When the cell's unreacted Ge-H bonds (7, held in place) around the step Ge-H* + HfCl4 → Ge-Cl* + HfHCl3 on Ge(100)-(2×1), with one H on each dimer atom (1.3 nm² cell) is calculated with PBEsol Born charges (remark: not checked against measurements; the product may have lower forms; rough, from few k-points), the summed infrared intensity of their stretches (after the step, field normal to the surface) is 138 km/mol.
We ran PBEsol Born charges on the cell's unreacted O-H bonds (4, held in place) around the step O-H* + SiMe3Cl → O-SiMe2Cl* + CH4 on amorphous SiO2 slab bearing 4.1 OH per square nanometer of surface (1.5 nm² per periodic cell) (remark: not checked against measurements; one small patch, and a learned potential made the glass; rough, from few k-points) and found that its summed infrared intensity of their stretches (before the step, field normal to the surface) is 34 km/mol.
When the cell's unreacted Si-H bonds (8, held in place) around the step BH3(g) → BH2* + H* (at two bonded surface atoms (bare Si and bare Si)) on H/Si(110) (H-capped everywhere but the reacting site) (1.3 nm² per periodic cell) is calculated with PBEsol Born charges (remark: not checked against measurements; the product may have lower forms; rough, from few k-points), the summed infrared intensity of their stretches (after the step, field normal to the surface) is 53 km/mol.